First-principles data

We ran DFT (LDA) on SnInAg₆ [P4/mmm] (remark: doubtful: it includes the strain energy of another functional's geometry) and found that its formation energy is 0.02 eV/atom.